## orthorhombic Na₂CuSbS₄ (Amm2, No. 38)
DFT-PBEsol results
E_f: -0.42 eV/atom

## rhombohedral InSnSe (R3̄m, No. 166)
r2SCAN+rVV10 results
remark: doubtful: it includes the strain energy of another functional's geometry
E_f: -0.36 eV/atom

## Y3Ta2N5O2 (I4/mmm)
DFT-r2SCAN results
E_f: -2.08 eV/atom

## cubic GaSnBi₂ (Fm3̄m, No. 225)
DFT-PBEsol results
E_f: 0.09 eV/atom